Task: estimate the LDA result for WO2F2 (Pmc21) (-1% biaxial strain in the (100) plane).
Answer: m_e* 0.55 m_e

Q: What does HSE03 give for an ultrathin sheet of carbon (ε_yy = +4%, other strain components zero, y in-plane and ⊥ shortest lattice vector)?
A: The theoretical energy gap is 0.0 eV.

Q: What does WC give for Au2O3I (R-3m) (remark: doubtful)?
A: The DOS within ~0.4 eV of E_F is 0.743 states/eV per atom.

Task: estimate the PET-MAD-S 1.6 (machine-learned potential) result for Al4C2Si (R3m, #160) (remark: doubtful: it relaxed to a cell whose proportions differ from the given one's by over 8%).
Answer: ΔE_f 0.1 eV atom⁻¹

Q: What does PBEsol give for Co2AgCu (P2/m) (+1.5% biaxial strain in the (001) plane)?
A: The theoretical energy gap is 0.0 eV.

Q: What does r²SCAN+rVV10 give for BN (P-6m2) (+1.5% biaxial strain in the (0001) plane)?
A: The m_e* is 0.83 m_e.

Task: estimate the r2SCAN result for In2NSb (R3m, #160).
Answer: atomic volume 24 Å³/atom

Experiment gives PbS (cubic, Fm-3m) a density of 7.6 g/cm³ (298 K).
Q: What does rev-vdW-DF2 give for PbS (P63mc)?
A: The unit-cell parameter a is 4.103 Å, the cell parameter along the c axis is 7.417 Å, the theoretical density is 7.348 g/cm^3 and the mean NN distance is 2.899 Å.

Task: estimate the PBEsol result for CdMn2GeO6 (P-3m1).
Answer: atomic volume 11 Å³/atom

Task: estimate the PBE result for MnNiAs2 (P-3m1, #164) (-3.6% isotropic strain within the (0001) plane) (remark: not the ground state).
Answer: net magnetization 0.5 μB/atom

Task: estimate the r2SCAN result for La4Mn3O10 (I4/mmm, #139).
Answer: theoretical E_CBM − E_VBM over the mesh k-points only (may exceed the true E_g, taken as 0 if below 0.1 eV) 0.00 eV

When NiPt (disordered, Fm-3m) is measured, the saturation moment per atom is 0.25 μB (disordered, vibrating sample magnetometer).
Q: What does LDA give for NiPt (P-6m2)?
A: The net magnetization is 0.5 μB/atom.